{"formula": "AlN", "case": "complex formed by H in an interstitial position and an Al vacancy defect, charge +1, spin 3/2, about Cs symmetry, nucleus: Al with 4 N at 1.87 to 1.89 Å, 1.89 Å from the atom with the most spin, mean of 2 alike", "xc": "DD-PBE0 on HSE06 geometries", "remark": "a state with opposed spins is lower; the ground state is unsure", "²⁷Al quadrupolar coupling constant [MHz]": 4.23, "site spin magnetisation (Voronoi-cell integration) [electrons]": 0.000}
{"formula": "α-Al2O3", "sg": "R-3c, No. 167", "case": "complex formed by N substituting for O and C substituting for Al, charge +1, spin 1/2, about C1 symmetry, nucleus: Al with 5 O at 1.76 to 2.06 Å and 1 N at 2.13 Å, 2.13 Å from the atom with the most spin", "xc": "PBEsol on HSE06 geometries", "remark": "this charge is never the stable one", "²⁷Al quadrupolar coupling constant [MHz]": -6.09, "site spin magnetisation (Voronoi-cell integration) [electrons]": -0.002}